Computed values

[r²SCAN] rhombohedral Sc8As3Se4S in R-3m, rhombohedral: unscreened plasma energy of the conduction electrons = 3.92 eV, lowest unscreened intraband plasma energy over electric-field directions = 3.37 eV, lowest-energy plasmon = 1.65 eV, width of the transparency window above the plasmon = 0.00 eV, solar absorptance αs (opaque) = 55 %, visible transmittance T_vis at a film thickness of 10 nm = 62 %
[r²SCAN] tetragonal MgNi4B4 in P42/n, tetragonal: unscreened plasma energy of the conduction electrons = 3.72 eV, lowest unscreened intraband plasma energy over electric-field directions = 3.28 eV, lowest-energy plasmon = 11.23 eV, localized surface plasmon resonance quality factor −ε1/ε2 at 633 nm = 0.05, solar absorptance αs (opaque) = 40 %, visible transmittance T_vis at a film thickness of 10 nm = 27 %